DFT results

[optB88-vdW on rev-vdW-DF2 geometries] unmodified AlN (10-10) surface, ordered monolayer of the carboxylic acid C12H22O2 (R-COOH → RCOO* + H*, R = undec-10-enyl, H* on a surface anion) (remark: not checked against measurements; a small difference, which magnifies errors): ΔE per added molecule (2.59 → 3.24 molecules/nm², ΔE < 0 favorable) = -5.9 eV, ΔE per added molecule (3.24 → 4.32 molecules/nm², ΔE < 0 favorable) = -3.5 eV